PBEsol predicts that BaCaS2 in P63/mmc (remark: without LO-TO splitting) has an ω_max(Γ) of 307 1/cm.
rVV10 predicts that Tl2Pb2S3 in #12 (biaxially strained by +1% in the (001) plane) (remark: without LO-TO splitting) has an ω_max(Γ) of 233 1/cm.
MACE-MPA-0 (machine-learned potential) predicts that Na2BiInTe4 in #10 (remark: without LO-TO splitting) has an ω_max(Γ) of 135 1/cm.
r2SCAN predicts that LiLa2CuO2Se2 in P-4m2 (on the lattice of LiLa2CuO2S2) (remark: without LO-TO splitting) has an ω_max(Γ) of 482 1/cm.
PBEsol predicts that ordered Zr2In0.5Ga0.5 in #12 (remark: without LO-TO splitting) has an ω_max(Γ) of 208 1/cm.
HSE06 gives BaSr4N2Te2 in #12 (remark: without LO-TO splitting) an ω_max(Γ) of 450 1/cm.
r2SCAN gives CdAlNO in #26 (in the ZnAlNO lattice) (remark: without LO-TO splitting) an ω_max(Γ) of 931 1/cm.
PBEsol gives CuVO3 in #63 (remark: without LO-TO splitting) an ω_max(Γ) of 985 1/cm.
r2SCAN+D3(BJ) predicts that Mg4Cl3FAt4 in #121 (remark: without LO-TO splitting) has an ω_max(Γ) of 329 1/cm.
PET-OMat-S (machine-learned potential) gives In3PSb2 in #156 (remark: without LO-TO splitting) an ω_max(Γ) of 277 1/cm.
HSE06 predicts that ZrRh2Li in #123 (+3.6% shear deformation between [110] and [001]) (remark: without LO-TO splitting) has an ω_max(Γ) of 453 1/cm.
PET-OMat-S (machine-learned potential) gives Ti6Nb2VZn3 in Cmmm (-2.4% biaxial strain in the (001) plane) (remark: without LO-TO splitting) an ω_max(Γ) of 262 1/cm.
PBEsol predicts that Sc3Cu2Zn3 in #189 (remark: without LO-TO splitting) has an ω_max(Γ) of 235 1/cm.
PET-OMat-S (machine-learned potential) gives Heusler CrFe2Ga (remark: without LO-TO splitting) an ω_max(Γ) of 272 1/cm.
PBEsol gives Zr4PdAu in #97 (in the Zr4PdCu lattice) (remark: without LO-TO splitting) an ω_max(Γ) of 279 1/cm.
MACE-MPA-0 (machine-learned potential) predicts that Pb5SnS5Te in P3m1 (remark: without LO-TO splitting) has an ω_max(Γ) of 251 1/cm.